Simulation summary

At the RPBE//r²SCAN+rVV10 level, a neutral C atom on P's site in H-covered 2×2 GaP(001) surface (a single H on every dimer, surface cell of 1.18 nm²) (remark: r2SCAN+rVV10 missed its lab check) shows a segregation energy from the ninth atomic layer to the top atomic layer (a covered site) (negative if favourable) of -0.43 eV, a segregation energy from the ninth atomic layer to the top atomic layer (a threefold site next to one anion) (negative if favourable) of 0.15 eV, a segregation energy from the ninth atomic layer to the third atomic layer (negative if favourable) of -0.36 eV, a segregation energy from the ninth atomic layer to the fifth atomic layer (negative if favourable) of -0.06 eV and a segregation energy from the ninth atomic layer to the seventh atomic layer (negative if favourable) of -0.08 eV.
At the r²SCAN+rVV10 level, a neutral As atom on P's site in H-covered 2×2 GaP(001) surface (a single H on every dimer, surface cell of 1.18 nm²) (remark: this method missed its lab check) shows a segregation energy from the ninth atomic layer to the top atomic layer (a covered site) (negative if favourable) of 0.12 eV, a segregation energy from the ninth atomic layer to the top atomic layer (a threefold site next to one anion) (negative if favourable) of -0.27 eV, a segregation energy from the ninth atomic layer to the third atomic layer (negative if favourable) of -0.17 eV, a segregation energy from the ninth atomic layer to the fifth atomic layer (negative if favourable) of -0.01 eV and a segregation energy from the ninth atomic layer to the seventh atomic layer (negative if favourable) of -0.04 eV.